Within r²SCAN, Ba2Pt4GeAs3 (P-4m2, tetragonal) is found to have an E_f of -0.8 eV atom⁻¹.
ScZr4Zn (P4/mmm, tetragonal) was studied in r²SCAN, where its E_f equals -0.1 eV atom⁻¹.
TlAuHfTe3 (P21/m) was studied in r2SCAN+rVV10, where its E_f equals -0.6 eV atom⁻¹.
CeUBr2Cl4 (Pm, monoclinic) was studied in r2SCAN+U, where its E_f equals -2.4 eV atom⁻¹.
Within r²SCAN, NaBa4B10O18BrF2 (P2_1/c, monoclinic) is found to have an E_f of -2.9 eV atom⁻¹.
MgFeSi2O6 (C2/c, monoclinic) was studied in r2SCAN+U, where its E_f equals -2.8 eV atom⁻¹. In the lab, MgFeSi2O6 (hypersthene, Pbca) shows a formation enthalpy of -658.6 kcal/mol, or -2.856 eV/atom.
Ag5Ga (C2/m, monoclinic) was studied in r²SCAN, where its E_f equals 0.0 eV atom⁻¹.
Within r²SCAN, Ho2Co3Ga9 (Cmcm, orthorhombic) is found to have an E_f of -0.5 eV atom⁻¹.